LDA gives diamond (carbon) (+2% biaxial strain in the (001) plane) a hole mass (harmonic mean over directions) of 0.333 m_e, an energy relative to the unstrained cell of 15.66 meV/atom and a mean in-plane stress, positive in tension of 22.48 GPa. Experimentally, C (diamond, Fd-3m) has a hole mass of 1.1 m_e (single crystal, 1e+16 carriers per cm³, 300 K, type IIb, p-type, optical).